{"compound": "Co₂GePY", "space_group": "I4mm", "method": "r2SCAN", "absorption of a small sphere in water (400 to 700 nm) [μm²/μm³]": 16, "absorption of a small sphere in water (700 to 1350 nm) [μm²/μm³]": 9.0}
{"compound": "CuMg₂Pt", "space_group": "Pmmm", "method": "r2SCAN", "absorption of a small sphere in water (400 to 700 nm) [μm²/μm³]": 20, "absorption of a small sphere in water (700 to 1350 nm) [μm²/μm³]": 2.8}
{"compound": "CuGaNi", "space_group": "Cm", "method": "r2SCAN", "absorption of a small sphere in water (400 to 700 nm) [μm²/μm³]": 22, "absorption of a small sphere in water (700 to 1350 nm) [μm²/μm³]": 6.2}
{"compound": "PtScSn", "space_group": "P-62c", "method": "r2SCAN", "absorption of a small sphere in water (400 to 700 nm) [μm²/μm³]": 12, "absorption of a small sphere in water (700 to 1350 nm) [μm²/μm³]": 3.3}
{"compound": "Au₂Ca₄Pd", "space_group": "R-3m", "method": "r2SCAN", "absorption of a small sphere in water (400 to 700 nm) [μm²/μm³]": 39, "absorption of a small sphere in water (700 to 1350 nm) [μm²/μm³]": 5.4}
{"compound": "Zr2NiAl3", "space_group": "P63/mmc", "method": "r2SCAN", "absorption of a small sphere in water (400 to 700 nm) [μm²/μm³]": 14, "absorption of a small sphere in water (700 to 1350 nm) [μm²/μm³]": 5.4}
{"compound": "Al₂Pt₉Sb", "space_group": "P4/mmm", "method": "r2SCAN", "absorption of a small sphere in water (400 to 700 nm) [μm²/μm³]": 9.0, "absorption of a small sphere in water (700 to 1350 nm) [μm²/μm³]": 2.2}
{"compound": "Ni₄Sn₃Y₂Zn", "space_group": "P-4m2", "method": "r2SCAN", "absorption of a small sphere in water (400 to 700 nm) [μm²/μm³]": 22, "absorption of a small sphere in water (700 to 1350 nm) [μm²/μm³]": 7.3}
{"compound": "CoIrNb", "space_group": "P6₃/mmc", "method": "r2SCAN", "absorption of a small sphere in water (400 to 700 nm) [μm²/μm³]": 6.7, "absorption of a small sphere in water (700 to 1350 nm) [μm²/μm³]": 2.8}
{"compound": "Al₃IrSr", "space_group": "Imma", "method": "r2SCAN", "absorption of a small sphere in water (400 to 700 nm) [μm²/μm³]": 12, "absorption of a small sphere in water (700 to 1350 nm) [μm²/μm³]": 4.1}
{"compound": "Ca3PtAu2", "space_group": "Cmmm", "method": "r2SCAN", "absorption of a small sphere in water (400 to 700 nm) [μm²/μm³]": 32, "absorption of a small sphere in water (700 to 1350 nm) [μm²/μm³]": 8.6}
{"compound": "Ga₂NiPt₃Y₂", "space_group": "P3m1", "method": "r2SCAN", "absorption of a small sphere in water (400 to 700 nm) [μm²/μm³]": 23, "absorption of a small sphere in water (700 to 1350 nm) [μm²/μm³]": 5.6}
{"compound": "Ge₂Nb₃SiTi₃", "space_group": "P-62m", "method": "r2SCAN", "absorption of a small sphere in water (400 to 700 nm) [μm²/μm³]": 14, "absorption of a small sphere in water (700 to 1350 nm) [μm²/μm³]": 3.3}
{"compound": "Nb₂NiS₄Se₂", "space_group": "C2/m", "method": "r²SCAN+rVV10", "absorption of a small sphere in water (400 to 700 nm) [μm²/μm³]": 10, "absorption of a small sphere in water (700 to 1350 nm) [μm²/μm³]": 5.2}
{"compound": "ZrNbNiSi2", "space_group": "C2/m", "method": "r2SCAN", "absorption of a small sphere in water (400 to 700 nm) [μm²/μm³]": 13, "absorption of a small sphere in water (700 to 1350 nm) [μm²/μm³]": 5.2}
{"compound": "ZrRh5Ga4", "space_group": "P4/mmm", "method": "r2SCAN", "absorption of a small sphere in water (400 to 700 nm) [μm²/μm³]": 15, "absorption of a small sphere in water (700 to 1350 nm) [μm²/μm³]": 5.3}
{"compound": "Cu₄Pd₃Pt", "space_group": "P4/mmm", "method": "r2SCAN", "absorption of a small sphere in water (400 to 700 nm) [μm²/μm³]": 19, "absorption of a small sphere in water (700 to 1350 nm) [μm²/μm³]": 4.6}
{"compound": "Fe5Ga3", "space_group": "Cmmm", "method": "r2SCAN", "absorption of a small sphere in water (400 to 700 nm) [μm²/μm³]": 19, "absorption of a small sphere in water (700 to 1350 nm) [μm²/μm³]": 5.3}
{"compound": "B₆Ta₃Ti₂", "space_group": "Cmmm", "method": "r2SCAN", "absorption of a small sphere in water (400 to 700 nm) [μm²/μm³]": 13, "absorption of a small sphere in water (700 to 1350 nm) [μm²/μm³]": 4.4}
{"compound": "AlC₂SnZr₄", "space_group": "P-6m2", "method": "r2SCAN", "absorption of a small sphere in water (400 to 700 nm) [μm²/μm³]": 15, "absorption of a small sphere in water (700 to 1350 nm) [μm²/μm³]": 5.8}
{"compound": "Hf₂MoRu", "space_group": "P4/mmm", "method": "r2SCAN", "absorption of a small sphere in water (400 to 700 nm) [μm²/μm³]": 15, "absorption of a small sphere in water (700 to 1350 nm) [μm²/μm³]": 6.0}
{"compound": "AgCaPd₄", "space_group": "F-43m", "method": "r2SCAN", "absorption of a small sphere in water (400 to 700 nm) [μm²/μm³]": 24, "absorption of a small sphere in water (700 to 1350 nm) [μm²/μm³]": 5.0}
{"compound": "V6FeAl", "space_group": "Pm-3", "method": "r2SCAN", "absorption of a small sphere in water (400 to 700 nm) [μm²/μm³]": 11, "absorption of a small sphere in water (700 to 1350 nm) [μm²/μm³]": 2.8}
{"compound": "As₂P₃Sc₆Se", "space_group": "C2/m", "method": "r2SCAN", "absorption of a small sphere in water (400 to 700 nm) [μm²/μm³]": 12, "absorption of a small sphere in water (700 to 1350 nm) [μm²/μm³]": 4.9}
{"compound": "Ni₂Sb₃Te", "space_group": "Pm", "method": "r2SCAN", "absorption of a small sphere in water (400 to 700 nm) [μm²/μm³]": 11, "absorption of a small sphere in water (700 to 1350 nm) [μm²/μm³]": 4.1}
{"compound": "La₂MgSi₃Zn₄", "space_group": "P-4m2", "method": "r2SCAN", "absorption of a small sphere in water (400 to 700 nm) [μm²/μm³]": 11, "absorption of a small sphere in water (700 to 1350 nm) [μm²/μm³]": 5.0}
{"compound": "Sc2Pt2Zn", "space_group": "Immm", "method": "r2SCAN", "absorption of a small sphere in water (400 to 700 nm) [μm²/μm³]": 19, "absorption of a small sphere in water (700 to 1350 nm) [μm²/μm³]": 5.8}
{"compound": "AlMgPd₂", "space_group": "Fm-3m", "method": "r2SCAN", "absorption of a small sphere in water (400 to 700 nm) [μm²/μm³]": 40, "absorption of a small sphere in water (700 to 1350 nm) [μm²/μm³]": 1.2}
{"compound": "Mn₃Mo₄", "space_group": "P6/mmm", "method": "r2SCAN", "absorption of a small sphere in water (400 to 700 nm) [μm²/μm³]": 9.8, "absorption of a small sphere in water (700 to 1350 nm) [μm²/μm³]": 2.9}
{"compound": "Mo₃ScW₂", "space_group": "P4/mmm", "method": "r2SCAN", "absorption of a small sphere in water (400 to 700 nm) [μm²/μm³]": 11, "absorption of a small sphere in water (700 to 1350 nm) [μm²/μm³]": 3.2}
{"compound": "Bi₂Pt₃S₂", "space_group": "C2/m", "method": "r2SCAN", "absorption of a small sphere in water (400 to 700 nm) [μm²/μm³]": 16, "absorption of a small sphere in water (700 to 1350 nm) [μm²/μm³]": 5.3}
{"compound": "Fe₂HfSc", "space_group": "Fm-3m", "method": "r2SCAN", "absorption of a small sphere in water (400 to 700 nm) [μm²/μm³]": 15, "absorption of a small sphere in water (700 to 1350 nm) [μm²/μm³]": 4.2}